Crystal & Space group & System & Functional & Remark & Binding energy of interstitial oxygen to the vacancy excluding ZPE (positive for attraction) [eV] & Zero-point-corrected vacancy binding energy E$_{bind}$ of interstitial O (ZPE from r2SCAN, positive when binding is favorable) [eV] \\
\hline
cubic TiC & Fm$\bar{3}$m, no. 225 & bound O–vacancy pair, with the vacancy on the Ti site,, 5 Ti and 2 C around the O atom, C of the host moved out of lattice position & PBEsol on rescaled r2SCAN geometries & not checked against measurements; the lone vacancy reconstructs, with host C displaced off the lattice sites & 3.55 & 3.54 \\
cubic VC & Fm$\bar{3}$m, no. 225 & bound O–vacancy pair, with the vacancy on the C site,, O coordinated by 6 V & r2SCAN+rVV10 on rescaled r2SCAN geometries & not checked against measurements; run without spin, though r2SCAN would give the crystal moments & 3.21 & 3.21 \\